Within GGA-PBEsol, HfZrO2Se2 in Pmm2 is found to have a lattice constant a of 3.930 Å, a lattice constant b of 3.943 Å and a lattice constant c of 7.564 Å.
Within r2SCAN+D3(BJ), iodine on the selenium site (site 5 of 6) in Ga$_7$AlTe$_2$Se$_6$ in P3m1, no. 156 (1 in 18) is found to have a lattice constant a of 3.854 Å, a lattice constant c of 32.61 Å, a mean distance from the doped site to its 3 nearest neighbours of 2.819 Å and a change in volume per atom of 0.867 %.
Lithium on the copper site in Ag$_3$Cu$_2$ in I4/mmm, no. 139 (1 in 10) was studied in r²SCAN, where its lattice constant a equals 2.832 Å, its lattice constant c equals 18.71 Å, its mean distance from the doped site to its 12 nearest neighbours equals 2.679 Å and its change in volume per atom equals 0.276 %.
Ru substituting for Ti in TiRh3 in Pm-3m (1 in 8) was studied in r²SCAN, where its lattice constant a equals 3.822 Å, its mean distance from the doped site to its 12 nearest neighbours equals 2.676 Å and its change in volume per atom equals -0.215 %.
Arsenic on the sulfur site in K$_2$Li$_2$SSe in P4mm, no. 99 (1 in 4) was studied in HSE, where its lattice constant a equals 4.467 Å, its lattice constant c equals 7.107 Å, its mean distance from the doped site to its 4 nearest neighbours equals 2.690 Å and its change in volume per atom equals 2.880 %.
Within GGA-PBEsol, aluminum on the tin site (next to 6 Se) in Sn$_2$Ge$_3$SSe$_4$ in Cm, no. 8 (1 in 6) is found to have a lattice constant a of 6.910 Å, a lattice constant b of 3.999 Å, a lattice constant c of 16.50 Å, a mean distance from the doped site to its 6 nearest neighbours of 2.680 Å and a change in volume per atom of -2.140 %.
TaMn$_2$Al in Fm$\bar{3}$m, no. 225 was studied in GGA-PBEsol, where its lattice constant a equals 5.927 Å, its density equals 10.14 g/cm³, its mean distance to the nearest neighbour equals 2.567 Å and its mean distance from Ta to its 8 nearest neighbours equals 2.567 Å.
Hafnium on the scandium site (5-fold site) in Sc$_2$V$_2$GeSi in P4mm, no. 99 (12.5% Hf) was studied in GGA-PBEsol, where its lattice constant a equals 3.701 Å, its lattice constant c equals 7.117 Å, its mean distance from the doped site to its 5 nearest neighbours equals 2.737 Å and its change in volume per atom equals -0.561 %.